Calculated properties

crystal; space group; system; theory; remark; surface energy per unit area [J/m2]
orthorhombic K3Tl3Bi2; No. 63; (041) surface; r2SCAN; perhaps lowered by a distortion; 0.21
AlB2-type manganese diboride; No. 191; (11-23) surface; r2SCAN; -; 2.09
tetragonal SrPd8Cu4; No. 139; (310) surface; r2SCAN; -; 1.51
calcium ferrite-type strontium indate; -; (410) surface; r2SCAN; -; 1.26
orthorhombic ordered LiMg0.25Hg0.75; No. 71; (017) surface; r2SCAN; -; 0.69
orthorhombic Rh3Te2; No. 63; (110) surface; r2SCAN; -; 0.67
monoclinic Cu7Ge3; No. 12; (510) surface; r2SCAN; -; 0.85
trigonal Sr5Nb4O15; No. 164; (0001) surface; r2SCAN; -; 0.90
tetragonal ordered Mg0.2Zn0.8Se; No. 82; (120) surface; r2SCAN; -; 0.44
CuBS2; I-42d; (110) surface; r2SCAN; -; 0.36
orthorhombic Ca2SnO4 (calcium orthostannate); No. 55; (011) surface; r2SCAN+rVV10; -; 1.58
YO; R-3m; (10-11) surface; r2SCAN; -; 1.10
tetragonal Na2CdSnS4; No. 82; (101) surface; r2SCAN; may be polar; 0.41
Ta5SeS; I4mm; (001) surface; r2SCAN+rVV10; -; 0.32
tetragonal Zr2Ge; No. 140; (112) surface; PBEsol; -; 2.04
tetragonal HfZrTi2Sb2; No. 107; (114) surface; r2SCAN; -; 1.46
tetragonal Hg4BeS5; No. 82; (110) surface; r2SCAN; -; 0.36
tetragonal Li2BeSiS4; No. 82; (101) surface; r2SCAN; -; 0.58
cubic TaMo3; No. 223; (321) surface; r2SCAN; -; 3.09
tetragonal LaFeGe3; No. 107; (213) surface; r2SCAN; -; 1.10
HfZr3O8; P1; (001) surface; r2SCAN+rVV10; -; 1.86
rhombohedral Sr3Au2; No. 148; (10-10) surface; r2SCAN; -; 0.52
monoclinic Sc6AsSe5; No. 12; (10-1) surface; r2SCAN; -; 0.55
monoclinic InTe5; No. 8; (20-3) surface; r2SCAN+rVV10; perhaps lowered by a distortion; 0.34
hexagonal BaAg3Cd2; No. 191; (10-10) surface; r2SCAN; -; 0.65
trigonal K2PtC2; No. 164; (21-30) surface; r2SCAN; -; 0.38
orthorhombic Rh8Zn5B4; No. 65; (130) surface; r2SCAN; -; 1.90
orthorhombic Ba6Sb3O; No. 36; (131) surface; r2SCAN+rVV10; -; 0.46
orthorhombic CaAgZn; No. 62; (201) surface; r2SCAN; -; 0.83
orthorhombic NaTa3N5; No. 63; (001) surface; r2SCAN; -; 1.30
cubic InNbO3; No. 227; (311) surface; r2SCAN; -; 0.78
Sc5Al3; C2/m; (021) surface; r2SCAN; -; 1.39